1. monoclinic HfO<sub>2</sub>(-111) hydroxylated to 2.3 bridged and 2.3 terminal OH groups/nm², surface O atom (bonded to 2 Hf, and to Hf of the adsorbate; accepting an H bond from O; 0.6 Å below the adsorbate-free surface's top heavy atom) beside intact adsorbed HfBr4, coverage 0.76 per nm²: PBEsol ΔSCF on r2SCAN+rVV10 geometries (remark: its lab check passed, but had no case like this; at best metastable, as a reacted form is lower; a bond of the surface opens) O 1s binding energy (referenced to the vacuum level of the adsorbate-free surface, calibrated to one measured line) 535.71 eV, E<sub>B</sub>(O 1s) − E<sub>B</sub>(substrate O 1s) 0.36 eV
2. hydroxylated α-cristobalite SiO<sub>2</sub>(101) (single silanols, 4.9 OH/nm²), surface O atom (bonded to Si, and to Mo of the adsorbate; 0.4 Å below the adsorbate-free surface's top heavy atom) beside the adsorbed product of the step O-Mo(NtBu)2(NMe2)* → O-Mo(NtBu)(NMe2)(NH)* + Me2C=CH2 (earlier: Mo(NtBu)2(NMe2)2 binds at O-H and loses NMe2 as HNMe2), coverage 0.61 per nm²: PBEsol ΔSCF on r2SCAN+rVV10 geometries (remark: its lab check passed, but had no case like this; the product may have lower forms) O 1s binding energy (referenced to the vacuum level of the adsorbate-free surface, calibrated to one measured line) 536.81 eV, E<sub>B</sub>(O 1s) − E<sub>B</sub>(substrate O 1s) -1.13 eV
3. hydroxylated α-Al<sub>2</sub>O<sub>3</sub> (0001) facet with bridge-bonded OH at a surface concentration of 15.3/nm², surface O atom (bonded to H and 2 Al, and to Hf of the adsorbate; donating 2 H bonds to O; level with the adsorbate-free surface's top heavy atom; O-Al 1.85 to 2.06 Å, O-adsorbate Hf 2.30 Å) beside the adsorbed product of the step O-HfCl3* + H2O → O-HfCl2(OH)* + HCl (earlier: HfCl4 binds at O-H and loses Cl as HCl), coverage 0.73 per nm²: HSE06 ΔSCF on r2SCAN+rVV10 geometries (remark: its lab check passed, but had no case like this; the product may have lower forms) O 1s binding energy (referenced to the vacuum level of the adsorbate-free surface, calibrated to one measured line) 535.88 eV, E<sub>B</sub>(O 1s) − E<sub>B</sub>(substrate O 1s) 1.72 eV